Calculated properties

| Compound | Symmetry | System | experiment | Method | Result |
|---|---|---|---|---|---|
| AgCuCo6 | Pmm2 | at 10 gigapascals | - | r²SCAN | unit cell dimension a 4.059 Å; b-axis lattice constant 5.076 Å; unit-cell edge length c 4.337 Å; ρ 9.754 g/cc; nearest-neighbor distance averaged over all atoms 2.424 Å; shortest Co–X distance (X in the first shell) 2.369 Å |
| ZnCaSr4 | P4/mmm | - | - | r²SCAN | unit cell dimension a 4.030 Å; unit-cell edge length c 16.45 Å; ρ 2.834 g/cc; nearest-neighbor distance averaged over all atoms 3.715 Å |
| GaAu2Zn | P63/mmc | at 10 gigapascals | - | r²SCAN | unit cell dimension a 4.239 Å; unit-cell edge length c 8.353 Å; ρ 13.52 g/cc; nearest-neighbor distance averaged over all atoms 2.619 Å; shortest Ga–X distance (X in the first shell) 2.564 Å; maximum distance from Ga to its first-shell neighbors 2.564 Å |
| HgSnS2 | P3m1 | at 2 gigapascals | - | r²SCAN | unit cell dimension a 4.054 Å; unit-cell edge length c 8.031 Å; ρ 5.570 g/cc; nearest-neighbor distance averaged over all atoms 2.583 Å; avg. NN distance at the Sn site (4 neighbors) 2.821 Å |
| InAu2Y2 | P4/mbm | - | - | r²SCAN | unit cell dimension a 7.839 Å; unit-cell edge length c 3.815 Å; ρ 9.726 g/cc; nearest-neighbor distance averaged over all atoms 2.934 Å |
| Fe4Ba2P3Sb | Amm2 | - | - | GGA-PBE | unit cell dimension a 5.549 Å; b-axis lattice constant 5.535 Å; unit-cell edge length c 12.65 Å |
| Fe6AlSnC2 | I4/mmm | - | - | r²SCAN | unit cell dimension a 5.438 Å; unit-cell edge length c 7.686 Å; ρ 7.375 g/cc; nearest-neighbor distance averaged over all atoms 2.081 Å |
| SnIn2Pd6Sb | P-6m2 | - | - | r²SCAN | unit cell dimension a 4.428 Å; unit-cell edge length c 11.12 Å; ρ 9.746 g/cc; nearest-neighbor distance averaged over all atoms 2.677 Å |
| ReMo3Se4Te4 | Pm | +0.5% strain applied along the [010] axis | - | r2SCAN+rVV10 | unit cell dimension a 5.959 Å; b-axis lattice constant 3.400 Å; unit-cell edge length c 13.67 Å; ρ 7.798 g/cc; nearest-neighbor distance averaged over all atoms 2.593 Å; shortest Te–X distance (X in the first shell) 2.708 Å |
| In2AlP2As | P3m1 | - | - | HSE | unit cell dimension a 4.112 Å; unit-cell edge length c 20.23 Å; ρ 4.413 g/cc; nearest-neighbor distance averaged over all atoms 2.485 Å; shortest P–X distance (X in the first shell) 2.358 Å; maximum distance from P to its first-shell neighbors 2.564 Å |
| NbTa3O10 | P1 | +3% strain applied along the [100] axis | - | r²SCAN | unit cell dimension a 5.023 Å; b-axis lattice constant 5.488 Å; unit-cell edge length c 6.852 Å; ρ 7.731 g/cc; nearest-neighbor distance averaged over all atoms 1.890 Å; shortest O–X distance (X in the first shell) 1.806 Å |
| Sn2FeBa3O9 | P-3m1 | +1.6% strain applied along the [11-20] axis | - | r²SCAN | unit cell dimension a 5.762 Å; unit-cell edge length c 7.048 Å; ρ 6.887 g/cc; nearest-neighbor distance averaged over all atoms 2.175 Å; shortest Fe–X distance (X in the first shell) 1.932 Å; maximum distance from Fe to its first-shell neighbors 2.006 Å |
| Sn5Ge3O8 | P4mm | (001) plane strained biaxially by +0.75% | - | r2SCAN+rVV10 | unit cell dimension a 3.741 Å; unit-cell edge length c 18.29 Å; ρ 6.094 g/cc; nearest-neighbor distance averaged over all atoms 2.151 Å; shortest Sn–X distance (X in the first shell) 2.204 Å; maximum distance from Sn to its first-shell neighbors 2.210 Å |
| AlZnY | P63/mmc | (0001) plane strained biaxially by -2.4% | - | r²SCAN | unit cell dimension a 4.319 Å; unit-cell edge length c 7.493 Å; ρ 4.972 g/cc; nearest-neighbor distance averaged over all atoms 2.702 Å; shortest Al–X distance (X in the first shell) 2.494 Å; maximum distance from Al to its first-shell neighbors 2.494 Å |
| Ag4Mg2Sr | I4/mmm | +3% strain applied along the [110] axis | - | r²SCAN | unit cell dimension a 7.293 Å; unit-cell edge length c 5.671 Å; ρ 6.256 g/cc; nearest-neighbor distance averaged over all atoms 2.864 Å; shortest Ag–X distance (X in the first shell) 2.812 Å; maximum distance from Ag to its first-shell neighbors 3.505 Å |
| Sb3Te4 | P63/m | - | - | r²SCAN | unit cell dimension a 11.22 Å; unit-cell edge length c 4.550 Å; ρ 5.862 g/cc; nearest-neighbor distance averaged over all atoms 2.912 Å |
| Nb2Ti2Ge3 | R-3m | - | - | r²SCAN | unit cell dimension a 3.952 Å; unit-cell edge length c 28.02 Å; ρ 6.567 g/cc; nearest-neighbor distance averaged over all atoms 2.584 Å |
| RbK2Cu3P2 | R-3m | - | - | HSE | unit cell dimension a 5.804 Å; unit-cell edge length c 20.12 Å; ρ 3.532 g/cc; nearest-neighbor distance averaged over all atoms 2.704 Å; shortest Cu–X distance (X in the first shell) 2.253 Å; maximum distance from Cu to its first-shell neighbors 2.253 Å |
| RuSr2LiO6 | I4/m | - | - | r²SCAN | unit cell dimension a 5.479 Å; unit-cell edge length c 7.929 Å; ρ 5.292 g/cc; nearest-neighbor distance averaged over all atoms 2.037 Å |
| TiW2ZrC4 | C2/m | (001) plane strained biaxially by +1.6% | - | r²SCAN | unit cell dimension a 10.59 Å; b-axis lattice constant 3.161 Å; unit-cell edge length c 5.408 Å; ρ 10.33 g/cc; nearest-neighbor distance averaged over all atoms 2.169 Å; shortest Ti–X distance (X in the first shell) 2.228 Å |
| Hg4SSe3 | Pmm2 | - | - | r²SCAN | unit cell dimension a 4.324 Å; b-axis lattice constant 8.660 Å; unit-cell edge length c 6.118 Å; ρ 7.765 g/cc; nearest-neighbor distance averaged over all atoms 2.623 Å |
| Cu4Ni3Fe | I4/mmm | at 15 gigapascals | - | GGA-PBEsol | unit cell dimension a 3.415 Å; unit-cell edge length c 14.07 Å; ρ 9.838 g/cc; nearest-neighbor distance averaged over all atoms 2.415 Å; avg. NN distance at the Fe site (12 neighbors) 2.450 Å |
| C10H10Cl2CdN6O2 | P-1 | +1.2% biaxial strain in the (001) plane | - | HSE06+D3 | unit cell dimension a 3.793 Å; b-axis lattice constant 6.562 Å; unit-cell edge length c 14.13 Å; ρ 2.079 g/cc; nearest-neighbor distance averaged over all atoms 1.278 Å; shortest H–X distance (X in the first shell) 1.008 Å |
| MnO | Cm | at 2 GPa | MnO (cubic, Fm-3m) at ambient pressure: density = 5.37 g/cm³ (298 K) | r²SCAN | unit cell dimension a 5.560 Å; b-axis lattice constant 3.374 Å; unit-cell edge length c 8.356 Å; ρ 4.652 g/cc; nearest-neighbor distance averaged over all atoms 2.018 Å; shortest O–X distance (X in the first shell) 2.014 Å |
| GaV4GeC2 | P-6m2 | - | - | r²SCAN | unit cell dimension a 2.962 Å; unit-cell edge length c 12.40 Å; ρ 6.524 g/cc; nearest-neighbor distance averaged over all atoms 2.178 Å |
| AlLu3O6 | Cmc21 | - | - | HSE | unit cell dimension a 8.692 Å; b-axis lattice constant 10.88 Å; unit-cell edge length c 5.287 Å; ρ 8.611 g/cc; nearest-neighbor distance averaged over all atoms 1.967 Å |
| BeCN2 | I-42d | - | - | r²SCAN | unit cell dimension a 7.721 Å; unit-cell edge length c 5.063 Å; ρ 2.158 g/cc; nearest-neighbor distance averaged over all atoms 1.347 Å |
| HfZr2Pd4As4 | Pm | +2.25% uniaxial strain along [001] | - | r²SCAN | unit cell dimension a 6.594 Å; b-axis lattice constant 3.878 Å; unit-cell edge length c 7.866 Å; ρ 8.968 g/cc; nearest-neighbor distance averaged over all atoms 2.583 Å; shortest Hf–X distance (X in the first shell) 2.742 Å |
| Hg4MgS2Se3 | R3m | (0001) plane strained biaxially by -2.25% | - | r²SCAN | unit cell dimension a 4.171 Å; unit-cell edge length c 53.40 Å; ρ 6.983 g/cc; nearest-neighbor distance averaged over all atoms 2.568 Å; shortest S–X distance (X in the first shell) 2.498 Å; maximum distance from S to its first-shell neighbors 2.569 Å |
| PtZnF6 | P-31c | - | PtZnF6 (LiSbF6 type, R-3): density = 6.31 g/cm³ (powder) | r²SCAN | unit cell dimension a 4.908 Å; unit-cell edge length c 9.300 Å; ρ 6.410 g/cc; nearest-neighbor distance averaged over all atoms 1.956 Å |
| RbTe | P-62m | at 1 gigapascals | - | HSE | unit cell dimension a 9.855 Å; unit-cell edge length c 6.430 Å; ρ 3.925 g/cc; nearest-neighbor distance averaged over all atoms 3.218 Å; shortest Rb–X distance (X in the first shell) 3.627 Å; maximum distance from Rb to its first-shell neighbors 3.705 Å |
| Sc2Ga3 | Immm | +0.5% biaxial strain in the (100) plane | - | r²SCAN | unit cell dimension a 3.880 Å; b-axis lattice constant 5.735 Å; unit-cell edge length c 8.465 Å; ρ 5.273 g/cc; nearest-neighbor distance averaged over all atoms 2.660 Å; shortest Ga–X distance (X in the first shell) 2.469 Å |